DFT results

Within HSE06 hybrid DFT, zabuyelite (lithium carbonate) is found to have an E_form of -1.98 eV/atom. Measurements on it find a formation enthalpy of -289.7 kcal/mol, or -2.094 eV/atom (298 K).
Within GGA-PBEsol, AlV4GeC2 (space group P-6m2, no. 187) is found to have an E_form of -0.57 eV/atom.
CuMg2AlSe4 (copper magnesium aluminum selenide) (space group I-4, no. 82) was studied in HSE06 hybrid DFT, where its volume per atom equals 24.1 Å^3/atom.
SmCoC2 (space group Cc) was studied in r2SCAN+rVV10, where its elongation of the equilibrium crystal shape equals 1.25, its equilibrium morphology flatness equals 1, its fraction of the Wulff shape covered by the predominant {hkl} family equals 25 %, its weighted surface energy γ̄ (Wulff shape) equals 1.99 J m⁻², its E_form (5 nm NP) equals -0.184 eV/atom and its Wadell sphericity of the Wulff polyhedron equals 0.93.
Within GGA-PBEsol, an isolated C impurity in Ti2PtN (titanium platinum nitride) (space group Cmcm, no. 63) is found to have a ΔH_sol(C on N site) of -0.86 eV, a heat of solution of carbon on the nitrogen sublattice at the solubility limit of 0.23 eV and a C_N defect relaxation volume ΔV_rel of 1.6 Å3.
Within r2SCAN meta-GGA, the (101) surface of L10 MnGa (space group P4/mmm) is found to have a r²SCAN ΔE_ads(H) of -0.19 eV, a r²SCAN ΔE_ads(N) of 0.21 eV and an E_ads(H) − E_ads(N) (r2SCAN) of -0.40 eV.
Within the study of doping limits (r2SCAN, against HSE06's band edges), Cu2GeTeS2 (space group Imm2, no. 44) is found to have an n-type doping limit below the conduction band minimum of 0.26 eV, an E_pin(p-type) − E_VBM of -0.49 eV and a larger of the n-type and p-type doping limits of 0.26 eV.
The (001) surface of FeCo2Si2 (space group Pmma) was studied in r2SCAN meta-GGA, where its E_ads of H2O (r2SCAN) equals -0.55 eV, its E_ads of NH3 (r2SCAN) equals -0.79 eV and its adsorption energy of H2O relative to that of NH3 at the r²SCAN level equals 0.245 eV.
The (111) face of beta-molybdenum monoboride was studied in r2SCAN+rVV10, where its surface formation energy equals 2.98 J m⁻².
A selenium interstitial (Se_i) in ZrNb5C4 (zirconium niobium carbide) (space group C2/m, no. 12) was studied in r2SCAN meta-GGA, where its Se binding energy (one added atom) equals -1.15 eV, its partial atomic volume of a single added Se atom equals 16.2 Å3 and its change in total magnetic moment of the cell on adding one Se atom equals 0.00 Bohr magnetons.
LaBi3Te6 (lanthanum bismuth telluride) (space group P2_1/m, no. 11) was studied in r2SCAN meta-GGA, where its density ρ equals 6.92 g/cm^3, its E_compound − E_competing phases equals 23 meV atom⁻¹ and its E_coh per atom equals 3.09 eV/atom.
The (100) face of intermetallic HfPdCu2 (space group Pmmn, no. 59) was studied in r2SCAN meta-GGA, where its surface formation energy equals 1.81 J m⁻².
Within a hydrogen-like model (on r2SCAN+rVV10's band mass), a gallium interstitial (Ga_i) in HgAg2GeTe2Se2 (space group C2, no. 5) (remark: a hydrogen-like estimate) is found to have a depth of the donor charge transition level from the CBM of 0.01 eV.
Mn31MoN32 (space group I4/mmm) was studied in r2SCAN meta-GGA, where its computed band gap equals 0.00 eV.
Within r2SCAN+rVV10, Mg2HgTe3 (magnesium mercury telluride) (space group Cc, no. 9) is found to have a density ρ of 5.17 g/cm^3, an E_compound − E_competing phases of 12 meV atom⁻¹ and an E_coh per atom of 2.71 eV/atom.
Within r2SCAN+rVV10, ZnCdGe2Sb4 (space group I-4, no. 82) is found to have a total magnetic moment per atom of 0.00 μB/atom.
Within r2SCAN+rVV10, Sc4SeS4 (space group C2/m, no. 12) is found to have an elongation of the equilibrium crystal shape of 1.05, an equilibrium morphology flatness of 1.04, a fraction of the Wulff shape covered by the predominant {hkl} family of 62 %, a weighted surface energy γ̄ (Wulff shape) of 0.707 J m⁻², an E_form (5 nm NP) of -2.023 eV/atom and a Wadell sphericity of the Wulff polyhedron of 0.83.
GeTe2 (space group P-3m1) was studied in r2SCAN+rVV10, where its E_form equals 0.05 eV/atom.
Within evGW0, Ba2HfO4 (space group I4/mmm) is found to have a computed band gap of 5.53 eV.
intermetallic Li4MgAl (space group P3m1, no. 156) was studied in r2SCAN+rVV10, where its total magnetic moment per atom equals 0.00 μB/atom.
Within r2SCAN+rVV10, Pa2Ir6B (space group Fm-3m) is found to have a total magnetic moment per atom of 0.00 μB/atom.
Within HSE06 with spin-orbit coupling where it matters, averaged at 300 K, over all directions, Mg2Ge2AsP3 (space group C2) is found to have an avg. mh* at the HSE06 level of 0.44 m₀.
Within DD-RSH-CAM with spin-orbit coupling, Ga3AsTe2Se (space group Cm) is found to have a computed energy by which the lowest direct gap exceeds the band gap with the DD-RSH-CAM functional of 0.00 eV.
Tl4Au6Se5 (thallium gold selenide) (space group P31m, no. 157) was studied in r2SCAN meta-GGA, where its E_form equals -0.25 eV/atom.
Within r2SCAN meta-GGA, Y6In2O (space group P-3m1) is found to have a density ρ of 5.68 g/cm^3, an E_compound − E_competing phases of 25 meV atom⁻¹, an E_coh per atom of 4.62 eV/atom and a DOS at EF of 0.48 per eV per atom.
Y4Ni2C5 (yttrium nickel carbide) (space group Pmm2, no. 25) was studied in r2SCAN meta-GGA, where its γ (most stable face and termination, C-rich limit) equals 1.41 J m⁻².
Within r2SCAN meta-GGA, VPd6Au (space group P4/mmm) is found to have a volume per atom of 15.0 Å^3/atom.
Within r2SCAN meta-GGA, intermetallic La5Au2 (space group C2/c, no. 15) is found to have a volume per atom of 33.0 Å^3/atom.
The (221) surface of Mn5Ga3 (space group Cmmm) was studied in r2SCAN meta-GGA, where its surface formation energy equals 1.29 J m⁻².
Pd4Ge (palladium germanide) (space group P-1, no. 2) was studied in RPBE, where its H adsorption energy (RPBE) equals -0.32 eV.
IrCu2 (space group C2/m) was studied in r2SCAN meta-GGA, where its total magnetic moment per atom equals 0.00 μB/atom.
Within r2SCAN+rVV10, the (001) face of MgCdZn2Se4 (magnesium cadmium zinc selenide) (space group I-42m, no. 121) is found to have a surface formation energy of 0.64 J m⁻².